Computed values

Q: What does a constant relaxation time in r²SCAN with spin-orbit coupling give for chalcopyrite zinc tin phosphide in I$\bar{4}$2d, no. 122 (temperature: 300, doping: 18)?
A: The n-type Seebeck coefficient S at 10¹⁸ cm⁻³ and 300 K (CRTA) is -236 μV/K and the S (CRTA, p = 10¹⁸ cm⁻³, T = 300 K) is 512 μV/K.